| Crystal | Space group | Theory | Absorption of a small sphere in water (400 to 700 nm) [μm²/μm³] | Absorption of a small sphere in water (700 to 1350 nm) [μm²/μm³] |
|---|---|---|---|---|
| Re6CoPd | #187 | r2SCAN meta-GGA | 6.4 | 3.5 |
| ScRh4CuAl2 | P4/mmm | r2SCAN meta-GGA | 14 | 5.5 |
| Sc2Ag3Sn3 | #47 | r2SCAN meta-GGA | 16 | 4.4 |
| La2AgAl7 | P4mm | r2SCAN meta-GGA | 12 | 3.9 |
| Y6C2Te3Se | #12 | r2SCAN meta-GGA | 11 | 7.4 |
| ZrPdAl2 | Cmcm | r2SCAN meta-GGA | 15 | 4.5 |
| SrZnGa2Al | #119 | r2SCAN meta-GGA | 11 | 6.3 |
| Ta4CS5 | #12 | r2SCAN meta-GGA | 13 | 4.0 |
| Ti4ZnGa5 | #83 | r2SCAN meta-GGA | 13 | 5.3 |
| NbZn3Al3 | R-3m | r2SCAN meta-GGA | 12 | 9.3 |
| Sb3Te2S | #164 | r²SCAN+rVV10 | 6.9 | 1.6 |
| Zr2Ni2P3 | #12 | r2SCAN meta-GGA | 14 | 5.6 |
| TiNbSb | #62 | r2SCAN meta-GGA | 14 | 4.6 |
| AgAu14Al | #123 | r2SCAN meta-GGA | 30 | 1.3 |
| Ta3MoFe2 | P4/mmm | r2SCAN meta-GGA | 10 | 3.7 |
| La2ScIr4Ge3 | #115 | r2SCAN meta-GGA | 11 | 6.6 |
| Sc2Rh3Sn | #164 | r2SCAN meta-GGA | 16 | 6.0 |
| CrRh2 | #194 | r2SCAN meta-GGA | 8.3 | 2.4 |
| Ti3NiIr2In2Al | #38 | r2SCAN meta-GGA | 11 | 2.7 |
| Y4Ag3Al | #123 | r2SCAN meta-GGA | 24 | 7.5 |
| FeNi4Pt | #65 | r2SCAN meta-GGA | 12 | 3.6 |
| Ba3Pd4Bi2As2 | #164 | r²SCAN+rVV10 | 27 | 8.6 |
| Zr8C4ON3 | #166 | r2SCAN meta-GGA | 31 | 6.0 |
| Nb6RhSb | #200 | r2SCAN meta-GGA | 11 | 2.5 |